Relaxed structures from a DFT study of these cases:
- an S vacancy with added F near the interface of amorphous HfO2 on monolayer MoS2
- an S vacancy near the interface of amorphous HfO2 on monolayer MoS2

They can include metastable forms and reference structures, such as a clean host or a free molecule. Learned potentials proposed many of the starting structures, and made any amorphous part.

A periodic cell (FH8Hf46Mo16O96S31, net moment 1 μB), relaxed in r2SCAN+rVV10:
198
Lattice="12.6898 0 0 0 10.9897 0 0 0 19.6023" pbc="T T T"
S 1.343 1.406 1.481
S 7.703 1.385 1.515
S 10.901 1.404 1.534
S 9.325 4.132 1.524
S 12.515 4.13 1.533
S 6.11 4.151 1.536
S 1.411 6.861 1.533
S 7.711 6.904 1.523
S 10.916 6.87 1.496
S 2.978 9.598 1.476
S 12.511 9.636 1.493
S 9.32 9.663 1.53
S 4.534 1.399 1.553
S 3.008 4.138 1.582
S 4.542 6.91 1.582
S 6.147 9.685 1.566
Mo 2.9 0.443 2.977
Mo 10.926 8.711 3.04
Mo 6.139 0.517 3.105
Mo 9.307 0.495 3.081
Mo 12.487 0.471 3.071
Mo 1.406 3.21 3.108
Mo 4.583 3.216 3.118
Mo 7.721 3.23 3.067
Mo 10.913 3.231 3.094
Mo 2.983 5.967 3.133
Mo 6.147 5.985 3.102
Mo 9.312 5.98 3.058
Mo 12.502 5.966 3.078
Mo 1.403 8.705 3.061
Mo 7.724 8.736 3.088
Mo 4.563 8.752 3.109
F 4.808 1.538 4.429
S 1.412 1.357 4.618
S 7.725 1.417 4.645
S 10.892 1.39 4.643
S 12.502 4.148 4.647
S 9.31 4.155 4.63
S 7.745 6.905 4.636
S 10.895 6.886 4.6
S 9.344 9.617 4.589
S 12.509 9.612 4.597
S 2.973 9.686 4.628
S 3.002 4.106 4.686
S 6.161 4.148 4.65
S 1.388 6.894 4.657
S 4.576 6.913 4.67
S 6.139 9.68 4.668
H 9.02 10.113 6.688
H 11.217 7.44 7.007
O 2.467 2.041 7.221
H 9.004 3.411 7.156
O 12.041 2.582 7.336
O 11.868 10.662 7.262
H 6.271 5.432 7.429
O 12.106 7.518 7.375
O 9.118 10.803 7.355
O 6.686 6.306 7.543
Hf 10.704 1.2 7.551
O 1.567 4.767 7.605
O 3.617 6.626 7.618
O 5.305 3.884 7.782
O 4.284 9.795 7.815
O 8.927 2.813 7.92
O 1.879 9.78 7.959
Hf 3.074 0.518 8.31
O 5.145 1.092 8.251
Hf 1.019 2.856 8.338
Hf 3.57 4.733 8.262
O 10.99 4.99 8.342
Hf 12.634 9.293 8.406
O 7.541 8.977 8.475
Hf 0.077 5.822 8.565
Hf 3.23 8.222 8.632
Hf 6.564 2.592 8.652
Hf 5.954 10.213 8.842
O 1.273 7.512 9.057
O 7.475 0.678 9.247
O 1.01 1.111 9.292
Hf 7.177 7.043 9.257
O 10.449 0.716 9.447
O 9.088 6.434 9.422
O 10.679 8.85 9.409
Hf 9.074 10.063 9.407
O 2.955 3.201 9.574
O 7.449 4.408 9.554
Hf 9.582 4.402 9.61
O 5.271 8.086 9.572
O 0.567 4.261 9.902
O 3.675 5.56 10.147
O 3.141 0.18 10.315
O 12.166 6.548 10.442
O 0.417 9.705 10.359
O 5.922 2.542 10.517
O 11.099 3.193 10.578
O 3.033 8.294 10.764
O 8.416 8.542 10.849
O 5.765 10.576 10.776
Hf 10.189 7.356 10.94
O 8.534 2.656 11.01
O 6.476 6.228 11.093
Hf 1.139 0.523 11.187
Hf 0.854 7.935 11.176
Hf 10.287 1.571 11.323
Hf 4.593 6.969 11.301
O 8.852 10.935 11.316
Hf 7.079 1.068 11.425
Hf 2.91 4.002 11.433
O 10.232 5.341 11.381
Hf 6.821 4.166 11.551
Hf 12.176 4.678 11.633
Hf 4.011 10.19 11.852
O 1.489 5.444 11.959
O 1.765 2.306 12.086
O 11.618 8.267 12.129
O 12.025 0.762 12.203
O 4.856 4.267 12.27
O 5.216 8.606 12.484
O 2.049 10.249 12.489
Hf 8.241 9.304 12.763
O 6.834 2.442 13.037
O 8.175 4.687 13.03
O 9.261 7.399 12.989
O 1.489 7.893 13.035
O 4.517 0.624 13.05
O 3.738 6.56 13.144
O 7.116 10.886 13.183
O 9.789 1.699 13.304
O 12.29 3.584 13.365
O 9.938 9.838 13.524
O 12.178 6.157 13.644
O 2.764 4.031 13.675
Hf 1.772 6.08 13.988
Hf 11.165 0.361 14.142
Hf 1.308 2.601 14.137
Hf 11.045 7.946 14.062
O 6.007 5.965 14.193
Hf 8.52 3.027 14.28
Hf 5.015 7.762 14.335
Hf 5.88 0.895 14.449
Hf 4.624 4.477 14.438
Hf 8.041 6.295 14.391
O 7.175 8.328 14.395
Hf 1.59 9.461 14.383
O 12.24 9.592 14.558
O 1.694 0.547 14.666
O 3.545 9.111 14.839
O 4.773 2.515 15.129
O 9.982 6.177 15.132
Hf 11.553 4.788 15.166
O 12.431 1.767 15.347
O 0.923 4.572 15.318
O 1.36 7.541 15.379
O 7.51 1.799 15.536
O 10.172 3.28 15.461
O 7.798 4.537 15.511
O 3.421 5.829 15.475
O 5.697 10.311 15.671
O 10.168 0.544 15.815
O 9.902 8.724 15.881
O 2.251 2.604 16.105
O 11.975 6.573 16.392
O 5.236 7.809 16.364
O 7.839 6.939 16.474
O 5.275 4.513 16.601
Hf 7.076 8.904 16.589
O 1.629 9.685 16.645
Hf 1.265 0.729 16.715
Hf 3.886 9.524 16.849
Hf 11.21 2.102 17.037
Hf 4.22 2.473 17.094
Hf 10.156 7.122 17.105
O 11.818 4.105 17.156
Hf 0.81 7.743 17.242
O 8.064 10.541 17.173
O 3.329 0.54 17.297
Hf 1.211 3.997 17.287
Hf 7.187 5.08 17.327
O 12.059 0.133 17.411
Hf 3.791 5.999 17.444
Hf 10.245 10.195 17.36
Hf 7.733 1.567 17.504
O 1.609 5.937 17.844
O 3.055 7.924 17.8
O 5.787 1.581 17.915
O 11.589 8.474 17.933
O 0.527 2.227 18.006
O 3.233 4.01 18.051
O 5.643 9.44 18.148
O 9.733 1.292 18.196
O 7.81 3.449 18.151
O 9.158 5.67 18.227
O 8.933 8.515 18.253
O 5.661 6.111 18.514
H 5.84 10.307 18.536
H 9.535 4.882 18.636
H 5.82 6.933 18.996
H 8.807 8.332 19.189

A periodic cell (FH8Hf46Mo16O96S31, net moment 1 μB), relaxed in r2SCAN+rVV10:
198
Lattice="12.6898 0 0 0 10.9897 0 0 0 19.6023" pbc="T T T"
S 7.76 1.345 1.441
S 1.402 1.321 1.546
S 4.551 1.337 1.546
S 10.934 1.343 1.531
S 6.085 4.082 1.534
S 9.324 4.07 1.516
S 12.514 4.08 1.53
S 1.405 6.843 1.55
S 7.707 6.808 1.511
S 10.916 6.816 1.499
S 6.144 9.529 1.496
S 9.332 9.589 1.523
S 12.523 9.586 1.516
S 2.984 4.091 1.575
S 4.524 6.85 1.585
S 2.972 9.623 1.555
Mo 6.204 0.388 2.961
Mo 7.707 3.161 3.049
Mo 10.927 8.653 3.05
Mo 9.312 0.438 3.052
Mo 12.494 0.413 3.099
Mo 2.968 0.451 3.116
Mo 1.394 3.16 3.114
Mo 4.536 3.156 3.113
Mo 10.913 3.174 3.087
Mo 2.968 5.921 3.135
Mo 6.133 5.91 3.099
Mo 9.309 5.911 3.055
Mo 12.499 5.918 3.083
Mo 7.721 8.645 3.059
Mo 1.4 8.676 3.103
Mo 4.556 8.691 3.113
F 4.321 1.473 4.424
S 7.674 1.334 4.596
S 10.868 1.337 4.637
S 6.142 4.054 4.64
S 9.295 4.083 4.616
S 12.488 4.098 4.649
S 7.735 6.831 4.629
S 10.884 6.825 4.604
S 6.152 9.636 4.627
S 9.321 9.562 4.572
S 12.489 9.559 4.629
S 1.368 1.325 4.662
S 2.983 4.076 4.687
S 1.377 6.842 4.671
S 4.571 6.85 4.672
S 2.987 9.616 4.673
H 9.001 10.123 6.675
H 11.212 7.456 7.009
H 8.997 3.421 7.148
O 2.462 2.058 7.222
O 12.038 2.59 7.329
O 11.876 10.68 7.262
O 9.125 10.803 7.346
H 6.264 5.449 7.425
O 12.103 7.534 7.373
Hf 10.698 1.209 7.542
O 6.678 6.323 7.543
O 1.564 4.781 7.602
O 3.611 6.642 7.619
O 5.301 3.901 7.782
O 4.282 9.813 7.815
O 8.921 2.828 7.915
O 1.879 9.798 7.958
O 5.143 1.11 8.248
Hf 3.074 0.537 8.311
Hf 1.012 2.871 8.338
Hf 3.567 4.748 8.265
O 10.992 5.003 8.339
Hf 12.634 9.309 8.407
O 7.538 8.991 8.473
Hf 6.563 2.61 8.649
Hf 0.076 5.839 8.562
Hf 3.229 8.24 8.633
Hf 5.954 10.229 8.839
O 1.271 7.53 9.055
O 7.474 0.693 9.24
O 1.01 1.128 9.293
Hf 7.176 7.057 9.256
O 10.444 0.731 9.439
O 9.089 6.45 9.418
O 10.68 8.865 9.408
Hf 9.073 10.076 9.401
O 2.952 3.217 9.575
O 7.447 4.427 9.552
Hf 9.581 4.417 9.606
O 5.27 8.102 9.571
O 0.567 4.278 9.9
O 3.675 5.576 10.148
O 3.141 0.198 10.314
O 12.165 6.563 10.441
O 0.418 9.721 10.359
O 5.922 2.559 10.514
O 11.1 3.209 10.574
O 3.031 8.31 10.764
O 8.416 8.557 10.846
O 5.765 10.592 10.773
Hf 10.188 7.37 10.937
O 8.534 2.673 11.003
O 6.476 6.246 11.093
Hf 1.14 0.54 11.188
Hf 0.854 7.95 11.175
Hf 10.287 1.587 11.317
Hf 4.593 6.987 11.301
O 8.852 10.951 11.31
Hf 7.079 1.084 11.42
Hf 2.911 4.019 11.434
O 10.231 5.356 11.377
Hf 6.821 4.183 11.55
Hf 12.176 4.693 11.632
Hf 4.012 10.208 11.852
O 1.488 5.462 11.958
O 1.765 2.324 12.086
O 11.618 8.283 12.126
O 12.024 0.78 12.198
O 4.857 4.284 12.27
O 5.218 8.624 12.482
O 2.05 10.268 12.489
Hf 8.242 9.322 12.758
O 4.519 0.647 13.044
O 6.838 2.459 13.033
O 8.175 4.704 13.028
O 9.262 7.417 12.986
O 1.488 7.911 13.034
O 3.739 6.579 13.146
O 7.117 10.905 13.178
O 9.79 1.718 13.298
O 12.291 3.602 13.365
O 9.938 9.858 13.518
O 12.179 6.176 13.646
O 2.764 4.051 13.674
Hf 1.772 6.099 13.988
Hf 11.165 0.382 14.137
Hf 1.309 2.62 14.137
Hf 11.044 7.966 14.058
O 6.008 5.985 14.193
Hf 8.521 3.044 14.28
Hf 5.018 7.784 14.334
Hf 5.883 0.916 14.443
Hf 4.624 4.499 14.438
Hf 8.043 6.313 14.389
O 7.177 8.346 14.392
Hf 1.588 9.48 14.381
O 12.239 9.613 14.553
O 1.697 0.566 14.665
O 3.542 9.125 14.834
O 4.775 2.534 15.128
O 9.985 6.197 15.13
Hf 11.555 4.807 15.168
O 12.433 1.786 15.346
O 0.924 4.59 15.319
O 1.355 7.559 15.379
O 7.51 1.82 15.537
O 10.174 3.298 15.46
O 7.801 4.557 15.508
O 3.419 5.849 15.476
O 5.697 10.324 15.652
O 10.17 0.565 15.81
O 9.909 8.742 15.873
O 2.253 2.623 16.105
O 11.975 6.585 16.402
O 5.235 7.829 16.366
O 7.84 6.959 16.47
O 5.277 4.533 16.598
Hf 7.073 8.927 16.585
O 1.627 9.703 16.643
Hf 1.266 0.747 16.714
Hf 3.882 9.542 16.843
Hf 11.213 2.119 17.035
Hf 4.221 2.491 17.092
Hf 10.155 7.141 17.103
O 11.821 4.119 17.157
Hf 0.808 7.76 17.243
O 8.066 10.564 17.16
O 3.33 0.559 17.292
Hf 1.213 4.015 17.289
Hf 7.188 5.101 17.324
O 12.06 0.151 17.408
Hf 3.793 6.021 17.444
Hf 10.245 10.214 17.351
Hf 7.736 1.587 17.507
O 1.611 5.956 17.847
O 3.055 7.946 17.804
O 5.787 1.594 17.917
O 11.585 8.494 17.933
O 0.534 2.243 18.012
O 3.237 4.03 18.05
O 7.808 3.47 18.149
O 5.635 9.498 18.129
O 9.736 1.31 18.192
O 9.162 5.684 18.222
O 8.923 8.535 18.239
O 5.664 6.127 18.512
H 5.821 10.384 18.479
H 9.538 4.896 18.631
H 5.827 6.931 19.018
H 8.804 8.385 19.183

A periodic cell (FH8Hf46Mo16O96S31, charge -3), relaxed in r2SCAN+rVV10:
198
Lattice="12.6898 0 0 0 10.9897 0 0 0 19.6023" pbc="T T T"
S 7.622 1.401 1.368
S 6.047 4.206 1.409
S 4.397 1.4 1.518
S 12.366 4.149 1.532
S 2.795 4.166 1.473
S 9.198 4.16 1.532
S 1.234 6.922 1.481
S 4.389 6.938 1.482
S 10.78 6.936 1.475
S 7.598 6.954 1.45
S 2.807 9.688 1.513
S 9.177 9.728 1.511
S 12.358 9.704 1.503
S 1.263 1.392 1.555
S 10.771 1.443 1.596
S 5.962 9.771 1.554
Mo 4.475 3.29 2.91
Mo 6.096 0.705 3.042
Mo 7.553 3.178 3.014
Mo 2.832 5.99 3.03
Mo 6.019 6.021 2.998
Mo 9.181 6.048 3.03
Mo 7.576 8.762 3.019
Mo 10.778 8.767 3.037
Mo 2.811 0.457 3.124
Mo 12.372 0.501 3.12
Mo 9.092 0.562 3.096
Mo 1.272 3.237 3.097
Mo 10.779 3.288 3.115
Mo 12.353 6.008 3.052
Mo 1.233 8.733 3.055
Mo 4.361 8.737 3.056
F 4.317 0.921 4.528
S 5.988 9.751 4.549
S 2.95 4.108 4.58
S 5.987 4.143 4.563
S 9.117 4.195 4.592
S 12.38 4.204 4.64
S 1.263 6.887 4.608
S 4.434 6.892 4.579
S 7.57 6.94 4.572
S 10.752 6.936 4.591
S 2.8 9.606 4.636
S 12.353 9.63 4.612
S 9.143 9.652 4.566
S 1.266 1.42 4.674
S 10.719 1.432 4.668
S 7.553 1.502 4.766
H 8.966 10.133 6.637
H 11.452 7.454 6.746
H 8.966 3.377 7.117
O 2.529 2.079 7.274
H 6.308 5.447 7.34
O 11.948 10.71 7.316
O 12.05 2.596 7.405
O 12.197 7.529 7.364
O 9.194 10.725 7.37
Hf 10.714 1.207 7.472
O 1.596 4.765 7.631
O 6.704 6.301 7.573
O 3.659 6.608 7.661
O 5.343 3.865 7.816
O 4.322 9.787 7.837
O 8.937 2.842 7.933
O 1.921 9.777 7.992
Hf 3.12 0.52 8.308
O 5.183 1.086 8.279
Hf 3.603 4.709 8.254
Hf 1.048 2.857 8.356
O 11.032 4.999 8.356
Hf 12.673 9.298 8.403
O 7.577 8.959 8.497
Hf 6.614 2.583 8.639
Hf 0.113 5.832 8.553
Hf 3.268 8.217 8.642
Hf 5.998 10.205 8.839
O 1.317 7.501 9.087
O 7.514 0.66 9.247
O 1.068 1.112 9.31
Hf 7.214 7.024 9.266
O 10.438 0.744 9.409
O 9.13 6.431 9.429
O 10.734 8.85 9.432
Hf 9.121 10.056 9.391
O 2.996 3.208 9.61
O 7.487 4.414 9.575
Hf 9.62 4.396 9.596
O 5.313 8.076 9.585
O 0.604 4.263 9.918
O 3.721 5.553 10.16
O 3.195 0.182 10.323
O 12.201 6.546 10.445
O 0.467 9.702 10.37
O 5.979 2.528 10.521
O 11.134 3.196 10.583
O 3.077 8.297 10.774
O 5.814 10.56 10.781
Hf 10.231 7.353 10.945
O 8.461 8.531 10.864
O 8.571 2.643 11.006
O 6.519 6.22 11.115
Hf 1.194 0.52 11.193
Hf 0.893 7.929 11.182
Hf 10.324 1.56 11.296
Hf 4.638 6.968 11.297
O 8.891 10.924 11.316
Hf 7.121 1.054 11.429
Hf 2.955 4.015 11.446
O 10.269 5.339 11.384
Hf 6.869 4.15 11.562
Hf 12.211 4.68 11.63
Hf 4.061 10.187 11.858
O 1.522 5.455 11.97
O 1.814 2.303 12.1
O 11.664 8.258 12.136
O 12.066 0.763 12.181
O 4.902 4.237 12.281
O 5.258 8.602 12.491
O 2.104 10.251 12.5
Hf 8.283 9.291 12.772
O 8.227 4.662 13.038
O 9.31 7.389 13
O 1.54 7.897 13.042
O 4.584 0.606 13.064
O 6.888 2.421 13.051
O 3.777 6.548 13.131
O 7.165 10.875 13.2
O 9.832 1.695 13.289
O 12.338 3.592 13.366
O 9.984 9.832 13.517
O 2.801 4.041 13.686
O 12.224 6.164 13.663
Hf 1.813 6.085 13.999
Hf 11.21 0.365 14.126
Hf 1.348 2.606 14.143
Hf 11.086 7.945 14.077
O 6.054 5.952 14.17
Hf 8.556 2.998 14.312
Hf 5.052 7.743 14.338
Hf 4.668 4.476 14.446
Hf 8.087 6.281 14.394
O 7.214 8.309 14.396
Hf 1.639 9.461 14.395
Hf 5.941 0.882 14.482
O 12.288 9.597 14.54
O 1.737 0.55 14.663
O 3.592 9.107 14.848
O 4.808 2.502 15.115
O 10.03 6.165 15.14
Hf 11.597 4.786 15.18
O 12.47 1.771 15.334
O 0.968 4.58 15.331
O 1.382 7.546 15.387
O 10.223 3.272 15.453
O 7.837 4.529 15.503
O 3.475 5.858 15.465
O 7.553 1.781 15.583
O 5.735 10.3 15.702
O 10.223 0.534 15.793
O 9.97 8.698 15.864
O 2.278 2.608 16.101
O 5.273 7.786 16.345
O 12.02 6.556 16.424
O 7.893 6.917 16.468
O 5.324 4.515 16.559
Hf 7.119 8.869 16.638
O 1.673 9.688 16.643
Hf 1.309 0.731 16.713
Hf 3.948 9.533 16.866
Hf 11.248 2.09 17.036
Hf 4.253 2.487 17.087
Hf 10.204 7.116 17.125
O 8.124 10.524 17.099
O 11.859 4.093 17.153
O 3.372 0.543 17.269
Hf 1.252 4.001 17.305
Hf 7.25 5.056 17.338
Hf 0.857 7.747 17.264
O 12.11 0.125 17.379
Hf 10.29 10.194 17.354
Hf 3.847 6.018 17.45
Hf 7.746 1.513 17.594
O 1.658 5.943 17.83
O 3.087 7.932 17.779
O 5.8 1.635 17.909
O 11.627 8.483 17.92
O 0.564 2.22 17.993
O 3.28 4.033 18.011
O 7.927 3.415 18.077
O 5.697 9.334 18.149
O 9.792 1.232 18.174
O 9.193 5.664 18.222
O 8.96 8.521 18.23
O 5.717 6.07 18.468
H 9.536 4.965 18.796
H 5.863 9.835 18.967
H 8.846 8.423 19.186
H 5.851 6.623 19.25

A periodic cell (FH8Hf46Mo16O96S31, net moment 1 μB), relaxed in r2SCAN+rVV10:
198
Lattice="12.6898 0 0 0 10.9897 0 0 0 19.6023" pbc="T T T"
S 4.453 1.393 1.535
S 7.614 1.351 1.526
S 9.245 4.103 1.527
S 12.411 4.105 1.534
S 2.833 4.155 1.492
S 6.084 4.16 1.452
S 1.294 6.885 1.512
S 4.444 6.901 1.531
S 7.645 6.892 1.494
S 10.825 6.863 1.497
S 12.418 9.636 1.514
S 2.878 9.653 1.522
S 6.06 9.654 1.543
S 9.237 9.653 1.539
S 1.31 1.348 1.551
S 10.825 1.376 1.57
Mo 4.473 3.29 2.955
Mo 6.063 5.969 3.046
Mo 12.414 0.447 3.114
Mo 2.895 0.454 3.102
Mo 6.024 0.46 3.095
Mo 9.207 0.471 3.103
Mo 1.31 3.191 3.103
Mo 7.625 3.206 3.057
Mo 10.823 3.217 3.108
Mo 2.873 5.963 3.076
Mo 9.222 5.96 3.052
Mo 12.41 5.955 3.071
Mo 1.305 8.701 3.078
Mo 4.469 8.727 3.082
Mo 7.636 8.703 3.074
Mo 10.835 8.696 3.055
F 4.464 1.103 4.412
S 7.588 1.399 4.646
S 2.94 4.093 4.623
S 6.024 4.109 4.589
S 9.205 4.138 4.628
S 12.417 4.14 4.649
S 1.304 6.865 4.642
S 4.481 6.875 4.619
S 7.639 6.868 4.615
S 10.802 6.862 4.603
S 2.886 9.618 4.649
S 9.237 9.587 4.598
S 12.413 9.584 4.626
S 1.319 1.362 4.657
S 10.795 1.375 4.662
S 6.056 9.624 4.651
H 9.013 10.123 6.684
H 11.236 7.438 7.004
H 9.023 3.411 7.149
O 2.49 2.041 7.212
O 12.068 2.581 7.325
O 11.9 10.672 7.265
H 6.296 5.435 7.418
O 12.126 7.518 7.368
O 9.149 10.802 7.356
Hf 10.726 1.204 7.549
O 6.706 6.309 7.543
O 1.593 4.77 7.599
O 3.64 6.631 7.615
O 5.33 3.885 7.779
O 4.307 9.799 7.81
O 8.95 2.815 7.915
O 1.903 9.784 7.954
O 5.169 1.095 8.248
Hf 3.099 0.522 8.305
Hf 1.044 2.858 8.33
Hf 3.596 4.738 8.257
O 11.016 4.99 8.338
Hf 12.656 9.294 8.403
O 7.564 8.981 8.47
Hf 6.589 2.594 8.648
Hf 0.102 5.824 8.559
Hf 3.253 8.227 8.628
Hf 5.977 10.215 8.84
O 1.296 7.516 9.05
O 7.499 0.679 9.244
O 1.038 1.116 9.288
Hf 7.203 7.047 9.254
O 10.472 0.717 9.445
O 9.114 6.436 9.417
O 10.705 8.851 9.405
Hf 9.099 10.065 9.403
O 2.98 3.203 9.567
O 7.475 4.409 9.551
Hf 9.607 4.404 9.606
O 5.296 8.091 9.568
O 0.593 4.263 9.896
O 3.7 5.562 10.142
O 3.167 0.181 10.31
O 12.192 6.55 10.438
O 0.442 9.707 10.354
O 5.948 2.544 10.513
O 11.125 3.195 10.573
O 3.056 8.295 10.76
O 8.441 8.543 10.844
O 5.79 10.578 10.774
Hf 10.215 7.357 10.935
O 8.56 2.658 11.006
O 6.502 6.231 11.088
Hf 1.165 0.526 11.183
Hf 0.88 7.937 11.171
Hf 10.313 1.573 11.319
Hf 4.618 6.973 11.295
O 8.877 10.937 11.312
Hf 7.104 1.07 11.42
Hf 2.937 4.003 11.427
O 10.259 5.343 11.376
Hf 6.847 4.169 11.547
Hf 12.203 4.679 11.628
Hf 4.036 10.193 11.849
O 1.515 5.446 11.954
O 1.792 2.309 12.081
O 11.644 8.27 12.124
O 12.052 0.766 12.198
O 4.882 4.268 12.265
O 5.241 8.609 12.479
O 2.074 10.253 12.485
Hf 8.269 9.307 12.758
O 4.543 0.63 13.044
O 6.862 2.445 13.032
O 8.203 4.689 13.025
O 9.289 7.403 12.984
O 1.514 7.895 13.03
O 3.764 6.562 13.137
O 7.142 10.889 13.178
O 9.817 1.702 13.3
O 12.318 3.587 13.362
O 9.965 9.842 13.52
O 12.207 6.161 13.644
O 2.791 4.035 13.67
Hf 1.798 6.083 13.983
Hf 11.193 0.366 14.138
Hf 1.336 2.604 14.133
Hf 11.072 7.95 14.056
O 6.035 5.967 14.184
Hf 8.548 3.03 14.276
Hf 5.04 7.763 14.329
Hf 5.907 0.9 14.442
Hf 4.651 4.481 14.432
Hf 8.07 6.298 14.386
O 7.202 8.331 14.389
Hf 1.616 9.464 14.378
O 12.266 9.596 14.553
O 1.721 0.551 14.662
O 3.571 9.113 14.831
O 4.801 2.519 15.124
O 10.012 6.181 15.128
Hf 11.582 4.791 15.165
O 12.459 1.772 15.345
O 0.952 4.574 15.316
O 1.385 7.544 15.375
O 7.537 1.803 15.531
O 10.2 3.283 15.459
O 7.829 4.543 15.505
O 3.451 5.837 15.468
O 5.723 10.314 15.661
O 10.197 0.549 15.812
O 9.936 8.726 15.874
O 2.279 2.606 16.101
O 12.005 6.568 16.399
O 5.262 7.813 16.357
O 7.868 6.944 16.469
O 5.307 4.519 16.593
Hf 7.102 8.908 16.579
O 1.657 9.688 16.64
Hf 1.294 0.732 16.711
Hf 3.913 9.528 16.84
Hf 11.239 2.104 17.035
Hf 4.25 2.475 17.088
Hf 10.186 7.124 17.102
O 11.849 4.103 17.155
Hf 0.84 7.744 17.24
O 8.094 10.542 17.159
O 3.359 0.543 17.289
Hf 1.242 3.999 17.285
Hf 7.217 5.084 17.321
O 12.088 0.137 17.408
Hf 3.823 6.006 17.437
Hf 10.275 10.197 17.353
Hf 7.762 1.567 17.498
O 1.643 5.939 17.841
O 3.083 7.931 17.797
O 5.816 1.584 17.915
O 11.62 8.478 17.93
O 0.563 2.229 18.01
O 3.27 4.014 18.04
O 7.844 3.45 18.138
O 5.671 9.451 18.135
O 9.761 1.29 18.194
O 9.188 5.672 18.223
O 8.965 8.52 18.247
O 5.692 6.122 18.501
H 5.864 10.322 18.515
H 9.564 4.882 18.629
H 5.854 6.939 18.989
H 8.834 8.343 19.183
